| Crystal | Symmetry | Case | Method | Remark | Result |
|---|---|---|---|---|---|
| the reaction COH* → CO* + H* on Si-terminated hexagonal MoSi2(10-11) | - | - | rev-vdW-DF2 | this method missed its lab check | energy barrier for the surface reaction from the adsorbed initial state 0.77 eV |
| bixbyite In2O3 | - | substitutional N on the O site, charge +3, 2 unpaired electrons, N relaxed off the site, no free-carrier scattering, 1e20 defects/cm³ | r2SCAN + T-matrix and Boltzmann transport | this method missed its lab check on dopants that give free carriers; leaves out scattering by the defect's spin or reorientation; rough, as an atom is too loosely held to be harmonic | lattice thermal conductivity at 300 K with defect scattering from the mass difference only 13.4 W/(m K) |
| dissociative ionization of gaseous SiCl(NH2) by electron impact to give SiCl + NH2⁺ + 2 e⁻ | - | - | PBE0-D3(BJ)//ωB97X-D3(BJ) | not checked against measurements | thermochemical threshold at 0 K 15.47 eV |
| clean (0001) surface of ruthenium | - | Cl atom (bonded to Si, and to Ru of the surface; one of 3 alike) of intact adsorbed SiCl4, coverage 0.99 per nm² | r2SCAN ΔSCF on r2SCAN+rVV10 geometries | not checked against measurements; at best metastable, as a reacted form is lower | Cl 2p3/2 binding energy plus the adsorbate-free surface's work function minus the 2p3/2 binding energy of Cl bonded to Si in gaseous SiCl4 -0.93 eV; Cl 2p3/2 initial-state shift vs. Si-bound Cl in SiCl4(g), adsorbate-free surface work function added 1.81 eV; final-state component ΔE_final of the Cl 2p3/2 shift from Cl bonded to Si in SiCl4 gas, after addition of the work function of the surface without adsorbate -2.74 eV |
| α-cristobalite SiO2(101) surface with 4.9 single silanols/nm² | - | etch step (*O)3Si(OH) + H2O(g) + NH3(g) → (*O)2Si(OH)2 + *OH + NH3(g) (H2O breaking the Si-O back bond, with NH3 as the proton's relay), 1.63 nm² cell | HSE06-D3(BJ)//r2SCAN+rVV10 with a ωB97M-V cluster correction | not checked against measurements | coadsorption energy E_coads of both reactant molecules (negative = bound) -1.23 eV; relative energy of the separated products (separated reactants = 0) 0.24 eV; ΔE (separated reactants → adsorbed products) -0.33 eV |
| the gas-phase dissociative ionization e⁻ + InMe2Et → InMeEt⁺ + CH3 + 2 e⁻ | - | - | PBE0-D3(BJ)//ωB97X-D3(BJ) | not checked against measurements | thermochemical threshold at 0 K 8.30 eV |
| pseudomorphic W/Au(111) | - | - | r2SCAN+rVV10 | this method missed its lab check on wetting | energy cost per film atom of growing monolayer 1 from strain-free bulk metal (negative when wetting is favoured) 1.95 eV; formation energy per atom of monolayer 2 relative to the unstrained bulk metal -0.05 eV; formation energy per atom of monolayer 3 relative to the unstrained bulk metal 0.46 eV; Δγ = (EML/sub − E_sub − N E_bulk)/A 4.29 J m⁻²; per-atom atomization energy of the first adsorbed monolayer, to free atoms and the bare substrate 6.40 eV; overlayer-to-subsurface energy difference per atom, E_sub − E_surf, for the first ML capped by one substrate layer -0.78 eV |
| NiSi | No. 62 | B_i diffusion, in the fastest direction, along [100] | RPBE + harmonic transition-state theory on rescaled r2SCAN geometries and vibrations | not checked against measurements; a lower path may have been missed; most of the impurity would be trapped at vacancies, so a measured diffusivity would be lower | log10 diffusivity (m²/s, T = 100 °C) -16.7; log10 diffusivity (m²/s, T = 400 °C) -11.9; log10 diffusivity (m²/s, T = 800 °C) -9.8; activation energy for diffusion from the Arrhenius slope at 400 °C 0.78 eV; log₁₀ of the diffusivity prefactor in m²/s at 400 °C -6.1 |
| amorphous In-Ga-Zn-O (In:Ga:Zn = 1:4:1) | - | O atom (bonded to 3 Ga; 2.96 Å from the defect) at an O vacancy (charge 0; the missing O was bonded to 3 Ga; nearest metals Ga at 1.5 Å, Ga at 1.7 Å, Ga at 2.3 Å, Ga at 3.1 Å and Zn at 3.1 Å) | r²SCAN | not checked against measurements; a learned potential made the glass; with the core hole its sign may differ | initial-state chemical shift of the O 1s binding energy from its mean in the defect-free film -0.15 eV; O 1s binding energy shift in the initial-state approximation, relative to the same atom without the defect -0.10 eV |
| oxygen interstitial (O_i) in a-In-Ga-Zn-O with In:Ga:Zn = 2:3:1 | - | at a site where it rests at charge 0 as a peroxide ion, with O bonded to In at 2.12 Å, In at 2.19 Å, and O bonded to Ga at 2.00 Å, Ga at 2.03 Å | DD-PBE0 | a learned potential made the glass; not checked against measurements, and a related check on crystals missed; a single hole may be bound too weakly; one site in one model | trap depth Ec − Et (0/−) 1.35 eV; trap depth Ec − Et (−/2−) 1.95 eV; trap level Et − Ev (0/−) 2.39 eV; trap level Et − Ev (−/2−) 1.79 eV |
| polar Pca2₁ phase of Hf0.5Zr0.5O2 with 6.25 cat.% Be and compensating vacancies on 3.12% of O sites | - | stress-free, one quasi-random Hf15Zr15Be2O62 cell | r²SCAN | not checked against measurements | cell length a 5.257 Å; b lattice parameter 5.048 Å; lattice constant c 5.093 Å |
| free-standing (01-11) film of 6 cation layers cut from hexagonal (P-3m1) La2O3 | - | indexed on a 3.9 × 3.9 × 6.1 Å cell, at -2% biaxial strain, bare | r2SCAN+rVV10 | not checked against measurements | in-plane normal stress of the equally strained bulk along the 3.85 Å lattice vector (positive in tension) -2.41 GPa; in-plane stress perpendicular to the 3.85 Å cell edge in the bulk crystal at the same strain (tensile positive) -2.99 GPa; bulk shear stress magnitude τ at the same strain (in-plane, along the 3.85 Å cell edge) 0.07 GPa; surface stress f along the 3.85 Å cell axis (f > 0 for tension) 1.84 N/m; surface stress perpendicular to the 3.85 Å cell edge (tensile positive) 1.19 N/m; absolute shear surface stress along the 3.85 Å lattice vector 0.01 N/m |
| fluorine interstitial (F_i) in a-In-Ga-Zn-O with In:Ga:Zn = 1:1:4 | - | at a site where it rests at charge -1 as a fluoride ion, with F bonded to Zn at 2.01 Å, In at 2.40 Å, Zn at 2.49 Å, In at 2.57 Å, Fermi level at the conduction band minimum, against ½F2 | DD-PBE0 | a learned potential made the glass; not checked against measurements; one site in one model | E_form, charge state -1 -3.13 eV |
| Ru on Al's site in a stack of amorphous Al2O3 between Ru(0001) electrodes | - | 2.0 Å from the electrode's outer plane at interface 1, at a site bonded to 3 O + 2 Ru, 10.5×10¹³ per cm² | PBEsol | one site in one model; only its sign was checked against measurements | change in electron barrier height, ΔΦB,n (positive = higher EWF) 0.39 eV |
| W | Im-3m | Ag migration by the vacancy mechanism, path: the lowest for long-range travel, on W's site, paired with a vacancy of W | PBEsol | it may have changed its form; this method missed its lab check | diffusion barrier with +2% equibiaxial strain applied in the (110) plane (most favourable orientation) 1.670 eV |
| amorphous form of InGaZnO4 | - | O atom (bonded to 1 Ga and 2 Zn at 1.81 to 2.00 Å), defect-free, quenched sample 7 | HSE06 on r2SCAN geometries | such values missed their lab check; a learned potential made the glass | NQCC C_Q for ¹⁷O 4.48 MHz |
| SiCl2I2* → SiCl2I* + I* on Si-terminated TiSi(210) (b < c < a) | - | - | rev-vdW-DF2 | not checked against measurements; an adsorbate has partly split | surface reaction energy ΔE, each adsorbate in its own cell -0.82 eV |
| LiNbO3 | No. 161 | LiNbO3-type structure, in compression along [0001], other stresses relaxed | r²SCAN | not checked against measurements; approximate; only a few wavevectors were tested | true stress at the onset of the first instability (elastic) 34.2 GPa; compressive engineering strain at first instability 16.0 % |
| Si | - | substitutional In impurity, charge -1 | r²SCAN | such values missed their lab check; one k-point can split like atoms by about 0.3 eV; the frozen core may make Si's shifts 10 to 20% too large | initial-state Si 2p core-level binding-energy shift relative to the perfect crystal, averaged over 4 atoms 2.5 Å from the defect center -0.78 eV; initial-state Si 2p core-level binding-energy shift relative to the perfect crystal, averaged over 11 atoms 3.9 Å from the defect center -0.33 eV |
| second intermediate in the aqueous cleavage of the Si-O bond of Si(OH)3-OPO(OH)2 (a cluster model of phosphosilicate glass) by water | - | 3 further explicit waters, in pure water, associative path; at this point: adduct | B3LYP-D4/C-PCM | - | Si–O distance to the leaving group 1.919 Å |
| amorphous Al2O3 with 7.2 OH per nm² | - | reaction Ru(tmm)(CO)3 → Ru(tmm)(CO)2* + CO (Ru(tmm)(CO)3 = tricarbonyl(trimethylenemethane)ruthenium) at a full inhibitor layer of (dimethylamino)trimethylsilane (bound by SiMe3(NMe2) + H* → SiC3H9* + C2H7N; 2.7 per nm²), 1.11 nm² cell, gas at 10 Pa | transition-state theory on r2SCAN+rVV10 | not checked against measurements; a higher saddle may lie on the way; from a constrained structure, not a true saddle; one patch of a glass that a learned potential made; the slab has a lower form; with estimated vibrations | log10 of net reaction events per site per second at 150 °C, disregarding competing reactions -31.8; log10 of net reaction events per site per second at 250 °C, disregarding competing reactions -25.7; log10 of net reaction events per site per second at 350 °C, disregarding competing reactions -21.6 |
| amorphous In-Ga-Zn-O (In:Ga:Zn = 10:1:1) | - | 21 O atoms (those within 4 Å of the defect) at an O vacancy holding two H (charge 0; as two H on metals; the missing O was bonded to 3 In and 1 Zn; nearest metals In at 2.1 Å, In at 2.2 Å, Zn at 2.3 Å, In at 3.1 Å and In at 3.2 Å) | r²SCAN | not checked against measurements; a learned potential made the glass | average initial-state O 1s core-level binding energy shift relative to the same atoms in the defect-free structure -0.21 eV |
| m-ZrO2(-111) hydroxylated with 4.5 bridging OH nm⁻² | - | reaction O-[C4H12NSi]* + Hf(NMe2)4 → O-Hf(NMe2)3* + [C4H12NSi]NMe2* (Hf(NMe2)4 = tetrakis(dimethylamido)hafnium) at a full inhibitor layer of bis(dimethylamino)dimethylsilane (bound by SiMe2(NMe2)2 + H* → SiC4H12N* + C2H7N; 2.3 per nm²), less one molecule per cell,, 1.33 nm² cell | ωB97M-V//r2SCAN+rVV10 | not checked against measurements; an unconfirmed saddle | energy of the transition state with respect to the separated reactants 1.62 eV; activation barrier from the adsorbed state 3.92 eV |
| gaseous TeMe(SiH3) | - | name: methyl(silyl)tellurium | binary-encounter-Bethe (BEB) theory on Hartree-Fock orbitals with an ωB97M-V threshold | not checked against measurements | electron-impact ionisation rate coefficient for Maxwellian electrons at kT = 2 eV 8.6e-16 m³/s; electron-impact ionisation rate coefficient for Maxwellian electrons at kT = 3 eV 5.2e-15 m³/s; electron-impact ionisation rate coefficient for Maxwellian electrons at kT = 5 eV 2.6e-14 m³/s; electron-impact ionisation rate coefficient for Maxwellian electrons at kT = 10 eV 1.1e-13 m³/s |
| gaseous GeCl2(OH)2⁻ | - | doublet, anion of: dichlorodihydroxygermane | ωB97X-D3(BJ) | - | oxygen–germanium–oxygen angle 109 deg |
| the reaction O2* → 2 O* on Ni-terminated δ-Ni2Si(100) (axes b < a < c) | - | - | harmonic transition-state theory on rev-vdW-DF2 | this method missed its lab check on barriers; it probably has a faster way to split | log10(kf/s⁻¹) at 200 °C 12.1; log10(kf/s⁻¹) at 300 °C 12.3; log10(kf/s⁻¹) at 400 °C 12.4; base-10 logarithm of the per-site reverse rate constant in s⁻¹ at 300 °C and unit coverages -18.6; log10 of the reaction probability per incident gas molecule at 300 °C 0.0 |
| the reaction AlH(N(CH3)3)* → AlH* + N(CH3)3* on Mo(110) | - | - | harmonic transition-state theory on rev-vdW-DF2 | this method missed its lab check on barriers | log10(kf/s⁻¹) at 200 °C 1.0; log10(kf/s⁻¹) at 300 °C 3.1; log10(kf/s⁻¹) at 400 °C 4.6; base-10 logarithm of the per-site reverse rate constant in s⁻¹ at 300 °C and unit coverages 6.3 |
| the reaction Al(C2H5)3I* + Cu* → Al(C2H5)2I* + Cu(C2H5)* on Al-terminated θ-CuAl2(001) | - | - | rev-vdW-DF2 | this method missed its lab check; the surface itself rearranges; the saddle is only one stage's, and another may be higher; DFT didn't follow the whole path; further bonds break past the saddle | activation barrier from reactants adsorbed at infinite separation 0.72 eV |
| non-crystalline Si3N4 with 4.3 surface NH2 and 4.3 surface NH per square nanometer | - | reaction MoOF4 → MoOF3* + F* at a full inhibitor layer of acetylacetone (enol) (bound by Hacac + NH2* → C5H7O2* + NH3; 3.4 per nm²), less one molecule per cell,, 1.16 nm² cell, gas at 10 Pa | transition-state theory on optB88-vdW//r2SCAN+rVV10 | not checked against measurements; an unconfirmed saddle; its edge-sharing tetrahedra may be unusually reactive; one patch of a glass that a learned potential made; other bonds change too; the slab has a lower form; with estimated vibrations | log10 of the rate constant from the adsorbed state in s⁻¹ at 400 °C -4.2 |
| β-Ga2O3 | C2/m | interstitial K | HSE06 | - | shortest K–O separation, defect charge +1 2.17 Å |
| single silver adatom at a close-packed step of Cu(100) | - | - | r2SCAN+rVV10 | - | distance to the nearest Cu atom at the step's foot 2.59 Å; AIM atomic charge at the step's foot -0.05 e; size of the Hirshfeld local spin moment at the step foot 0.00 μ_B |
| O-deficient site (V_O) with added N close to the a-HfO2/a-In2O3 interface | - | 5.4 Å into the amorphous HfO2 from interface 1 | r²SCAN | one site in one model; a nearby site is lower; a lower state of another sort isn't counted; a lower structure may be missing; the defect moves or rebonds away from this site; an unsure charge correction; not checked against measurements | N binding energy with EF at the valence band edge of a-In2O3 (free-atom reference, positive = bound) 4.32 eV; energy released on binding a free N atom, with the Fermi level at mid-gap of amorphous In2O3 3.20 eV |